ωB97M-V//ωB97X-D3(BJ) gives the reaction CoOF⁺(g) → CoF(g) + O⁺(g) (remark: not checked against measurements; a ground state's spin is unsure; spin-contaminated) a reaction energy for dissociation at 0 K of 6.48 eV.
r2SCAN+rVV10 on rescaled PBEsol geometries gives (0001) cleavage through a layer of interstitial N in Co (P63/mmc) (nitrogen sheet concentration 4.78/nm², equivalent to 1 in every 4 primitive planar cells, neutral supercell, split at an interlayer distance of 1.98 Å) (remark: not checked against measurements) a change in relaxed ideal work of fracture per N atom (energy at the new surface minus that in the bulk, negative if embrittling) of -0.71 eV, a relative change in relaxed W_sep vs. the pure crystal of -10.6 % and a relaxed W_sep (total for the two surfaces) of 4.53 J/m2.